Si(111) capped by a monolayer of H, one on each topmost Si, etch step (*Si)SiI3 + I(g) → *Si• + SiI4(g) (I• breaking the last Si-Si back bond; once the site has reacted with 2 HI), 1.15 nm² cell
functional: HSE06-D3(BJ)//r2SCAN+rVV10
remark: not checked against measurements; other bonds change too; the path was followed in a higher electronic state
E_des of the gaseous product: 0.75 eV

pristine In0.5Ga0.5As(110), etch step *AsH2 + *AsH → *As + AsH3(g) (AsH3 forming from AsH2 and a neighbouring AsH; once the site has reacted with 3 HBr), 1.46 nm² cell
functional: rev-vdW-DF2//r2SCAN+rVV10
remark: not checked against measurements; a better way to the gas may need less; the alloy is an ordered stand-in; the product's form varies between like surfaces
desorption energy of the gas-phase product: 0.66 eV

chlorinated α-Al2O3 (0001) surface with 5.1 terminal Cl and 5.1 bridging OH per nm², reaction O-H* + HfCl4 → O-HfCl3* + HCl (first ligand exchange), 1.37 nm² cell
functional: rev-vdW-DF2//r2SCAN+rVV10
remark: not checked against measurements; includes a rearrangement after desorption
gaseous product desorption energy: -0.27 eV

α-cristobalite SiO2(101) surface with 4.9 single silanol groups/nm², reaction O-Zr(NEtMe)3* + N2H4 → O-Zr(NEtMe)2(NHNH2)* + HNEtMe (co-reactant's ligand exchange; following O-H* + Zr(NEtMe)4 → O-Zr(NEtMe)3* + HNEtMe; the grafted Zr is bonded to one O and one OH of the surface), 1.63 nm² cell
functional: RPBE//r2SCAN+rVV10
remark: not checked against measurements; includes a rearrangement after desorption; other bonds change too
gaseous product desorption energy: -0.97 eV

zinc-blende ZnS(110) with one H2S per top-layer Zn, one third dissociated into SH and H, etch step *Zn + *SH + HI(g) → *Zn-I + H2S(g) (HI turning SH into H2S), 1.22 nm² cell
functional: ωB97M-V//r2SCAN+rVV10
remark: not checked against measurements; includes a rearrangement after desorption
E_des of the gaseous product: -0.55 eV